At the harmonic transition-state theory on r2SCAN+rVV10//rev-vdW-DF2 level, the reaction Si2H6* → 2 SiH3* on Si-terminated PtSi(011) (axes b < a < c) precovered with 17.7 Pt per nm² (1.58 nm² cell) (remark: the same calculation in rev-vdW-DF2 missed its lab check on clean surfaces' barriers; a bond is so stretched that an adsorbate may be little more than its pieces; only an estimate, as no saddle converged; may be too fast, as any rise to the separated fragments isn't counted; a reactant or product has no intact minimum) shows a log10 of the reverse rate constant in s⁻¹ at 300 °C, per site at unit coverages of -17.5.